Computed values

We ran ωB97M-V//ωB97X-D3(BJ) on the reaction of NbCl5 with HBr to form NbBrCl4 and HCl in the gas phase (remark: this method missed its lab check on transition metals' reaction enthalpies) and found that its molar reaction enthalpy ΔrH at T = 298 K is 0.7 kJ mol⁻¹, its ΔG of reaction at 100 °C and 1 bar is -2.0 kJ mol⁻¹, its ΔG of reaction at 200 °C and 1 bar is -2.7 kJ mol⁻¹, its ΔG of reaction at 300 °C and 1 bar is -3.3 kJ mol⁻¹ and its ΔG of reaction at 400 °C and 1 bar is -4.0 kJ mol⁻¹.
When the protonolysis reaction ScBr3 + (CH3)3CNH2 → Sc((CH3)3CNH)Br2 + HBr in the gas phase is calculated with PBE0-D3(BJ)//ωB97X-D3(BJ) (remark: the same calculation in ωB97M-V missed its lab check on transition metals' reaction enthalpies), the molar reaction enthalpy ΔrH at T = 298 K is 81.0 kJ mol⁻¹.
When the gas-phase oxidative addition PtCl2(CO)2 + PH3 → PtH(PH2)Cl2(CO)2 is calculated with CCSD(T)//ωB97X-D3(BJ) (remark: the same calculation in ωB97M-V missed its lab check on transition metals' reaction enthalpies), the molar reaction enthalpy ΔrH at T = 298 K is 66.0 kJ mol⁻¹.
When the gas-phase silylation ScCp2Cl + Si2H6 → Sc(SiH3)Cp2 + SiH3Cl is calculated with ωB97M-V//ωB97X-D3(BJ) (remark: not checked against measurements), the molar reaction enthalpy ΔrH at T = 298 K is 104.8 kJ mol⁻¹, the ΔG of reaction at 100 °C and 1 bar is 105.1 kJ mol⁻¹, the ΔG of reaction at 200 °C and 1 bar is 105.9 kJ mol⁻¹, the ΔG of reaction at 300 °C and 1 bar is 106.7 kJ mol⁻¹ and the ΔG of reaction at 400 °C and 1 bar is 107.7 kJ mol⁻¹.
We ran PW6B95-D3(BJ)//ωB97X-D3(BJ) on the gas-phase addition MoOCl3 + BCl3 → Mo(BCl2O)Cl4 (remark: not checked against measurements) and found that its molar reaction enthalpy ΔrH at T = 298 K is -40.2 kJ mol⁻¹.
When the reaction of Mo(CH2CHCH2)4 with CH3OH to form Mo(CH2CHCH2)3(CH3O) and CH3CHCH2 in the gas phase is calculated with PW6B95-D3(BJ)//ωB97X-D3(BJ) (remark: the same calculation in ωB97M-V missed its lab check on transition metals' reaction enthalpies), the molar reaction enthalpy ΔrH at T = 298 K is -7.6 kJ mol⁻¹.
When the gas-phase formation of Mo(SiCl3)Br3 and SiBrCl3 from MoBr4 and Si2Cl6 by silylation is calculated with ωB97M-V//ωB97X-D3(BJ) (remark: not checked against measurements), the molar reaction enthalpy ΔrH at T = 298 K is -12.0 kJ mol⁻¹, the ΔG of reaction at 100 °C and 1 bar is -15.3 kJ mol⁻¹, the ΔG of reaction at 200 °C and 1 bar is -16.5 kJ mol⁻¹, the ΔG of reaction at 300 °C and 1 bar is -17.7 kJ mol⁻¹ and the ΔG of reaction at 400 °C and 1 bar is -19.0 kJ mol⁻¹.
We ran PBE0-D3(BJ)//ωB97X-D3(BJ) on the homogeneous gas reaction in which SiH2(CH3)2 and AlH3 swap ligands to yield SiH3CH3 and AlH2(CH3) (remark: not checked against measurements) and found that its molar reaction enthalpy ΔrH at T = 298 K is -1.4 kJ mol⁻¹.